Compound & Case & Method & Remark & Lowest-energy charge state with the Fermi level at the In0.5Ga0.5As valence band edge [e] & Stable charge q at the In0.5Ga0.5As conduction-band edge Fermi level position [e] \\
\hline
an As vacancy with added F near the interface of Al2O3 on cation-terminated In0.5Ga0.5As(001) & 4.9 Å into the In0.5Ga0.5As from interface 1, the upper cation-terminated (001) face of In0.5Ga0.5As against Al2O3 & HSE & one site in one model; shallow levels aren't counted; includes a wider rearrangement of the stack & 2 & 0.00 \\